Simulation summary

Ba3 Li1 N1 (space group P63/mmc, No. 194) by r2SCAN+rVV10 => electric field gradient V_zz at Li 0.07 ×10²¹ V/m², lithium electric field gradient (EFG) asymmetry parameter 0.00, absolute value of eQV_zz/h at the lithium nucleus 0.064 MHz, maximum lithium nuclear quadrupole resonance (NQR) frequency 0.032 MHz, electric field gradient V_zz at Ba 13.4 ×10²¹ V/m², barium electric field gradient (EFG) asymmetry parameter 0.52
Ca3IrAl3Si2 (space group P-62m) by r2SCAN => real part of the dielectric function at 633 nm 5.9, imaginary relative permittivity (2nk) at 633 nm 18
Ag1 F4 Na1 (space group I4/mcm, No. 140) by r2SCAN => electric field gradient V_zz at Na 0.31 ×10²¹ V/m², sodium electric field gradient (EFG) asymmetry parameter 0.00, absolute value of eQV_zz/h at the sodium nucleus 0.781 MHz, maximum sodium nuclear quadrupole resonance (NQR) frequency 0.390 MHz, electric field gradient V_zz at Ag -21.9 ×10²¹ V/m², silver electric field gradient (EFG) asymmetry parameter 0.11
Cu4 Ge4 Hf3 (space group Immm, No. 71) by r2SCAN => resistivity–mean free path product along the worst axis 21.3 ×10⁻¹⁶ Ω m²
Hf3N4 (space group R-3m) by r2SCAN => bulk elastic modulus 225 GPa [expt.: Hf3N4 (cubic (c-Hf3N4), I-43d): bulk modulus 227 GPa]
ordered Na0.5Li0.5TlCl4 (space group I-4, No. 82) by HSE06 => calculated bandgap 3.28 eV
Bi1 Cd2 Na1 O4 (space group I-4m2, No. 119) by r2SCAN => in-plane electron effective mass m*_ab 0.20 m₀, m_e* along c 0.69 m₀
Na-ordered P2-NaCo2O4 by r2SCAN+U => largest sphere-integrated spin magnetic moment 1.05 μB, energy difference E_non-AM − E_AM between the most stable non-altermagnetic and altermagnetic orders -8.5 meV per magnetic atom [expt.: Na0.5CoO2 (alloy, Pmmn): ordered moment 0.34 μB (for Co, Co1 site (larger moment), low temperature, neutron diffraction)]
Na2PuCuSb2 (space group Pmc21) by r2SCAN+rVV10 => d_NN(Cu–Sb) 2.68 angstrom, d_NN(Na–Sb) 3.03 angstrom, d_NN(Pu–Cu) 3.08 angstrom
B3 Eu1 H12 (space group Fm-3c, No. 226) by r2SCAN => d_NN(B–H) 1.23 angstrom, d_NN(Eu–H) 2.36 angstrom
SrTeSe2 (space group Pm) by r2SCAN+rVV10 => shear modulus G 18.6 GPa, elastic modulus (E) 47.0 GPa, Poisson's ratio 0.27, density 5.10 g cm⁻³, K 32.0 GPa, universal anisotropy factor A_U 1.3
Br6 Co1 Ni2 (space group C2/m, No. 12) by r2SCAN+U+rVV10 => average electron effective mass 9.30 m₀
C2H8CaN8O6 (space group C2/c, No. 15) by r2SCAN+rVV10 shifted to the HSE06 gap => photon energy at which the direct absorption coefficient reaches 1 μm⁻¹ 4.67 eV, calculated absorption onset relative to the band gap 0.09 eV, photon energy at which the direct absorption coefficient reaches 10 μm⁻¹ 4.67 eV, absorption coefficient at 589 nm from direct transitions 0.00 per μm, ideal solar cell efficiency for a 0.5 μm thick absorber with direct absorption only 0.0 %
Ag1 Cl8 Pb2 Sr1 (space group P2/m, No. 10) by r2SCAN+rVV10 => L* 40, a* coordinate in CIELAB color space -4, b* coordinate in CIELAB colour space 5, chroma (C*_ab) 6
Ba1 Ge3 Ir1 (space group I4mm, No. 107) by r2SCAN => average volume per atom 21.3 Å³ per atom
La2 Ni1 O6 Zn1 (space group R-3, No. 148) by r2SCAN+U => band gap pressure coefficient 3.3 meV/GPa, calculated volume deformation potential of the band gap a_V -0.57 eV, calculated a_V (lowest direct gap) -2.22 eV, K 175 GPa